formula & functional & d-band center position of Ni in the first atomic layer, with E$_F$ as zero [eV] \\
\hline
(110) facet of Ni & RPBE & -1.35 \\